DFT results

Task: estimate the r²SCAN molecular dynamics result for the recoil ejection of TiH from the surface of initially clean TiN(100) surface with H added to a coverage of 5.6 × 10¹⁴ cm⁻² (single trajectory, 8.847 eV kick to the whole TiH group along the outward normal (4 Ti-N and 1 Ti-H surface bonds, Ti 2.19 Å below the topmost atom), 0.71 nm² surface cell at 0 K).
Answer: rise of the TiH (at 8.8 fs) 0.510 Å, rise of the TiH (at 18.97 fs) 1.05 Å, rise of the TiH (at 29.24 fs) 1.52 Å, rise of the TiH (at 42.74 fs) 2.04 Å, rise of the TiH (at 59.24 fs) 2.53 Å and rise of the TiH (at 78.74 fs) 3.01 Å